Calculated properties

compound  symmetry  method  volume per atom [Å3/atom]
cubic CaLaLiIn  No. 216  r2SCAN  30